{"compound": "MoZr2C2N", "space_group": "P3m1", "method": "DFT (PBE)", "near-Fermi-level density of states (DOS, window half-width ≈ 0.2 eV) [states/eV per atom]": 0.370}
{"compound": "SrZn5", "space_group": "P6/mmm", "system": "on the lattice of LaZn5", "method": "DFT (PBEsol)", "near-Fermi-level density of states (DOS, window half-width ≈ 0.2 eV) [states/eV per atom]": 0.358, "orientationally averaged unscreened plasma frequency [eV]": 5.985, "unscreened plasma energy in the basal plane [eV]": 5.702, "c-axis Drude plasma frequency [eV]": 6.514, "(ρλ)_avg over directions [10⁻¹⁶ Ω m²]": 12.37, "ρλ figure of merit for basal-plane transport [10⁻¹⁶ Ω m²]": 13.13}